First-principles data

With MACE-MPA-0 (machine-learned potential), we obtain for HfZrTi₂O₈ [P1, No. 1] a ZrTiO₄–HfTiO₄ mixing energy (Pc endmembers as reference) of 0.713 meV atom⁻¹.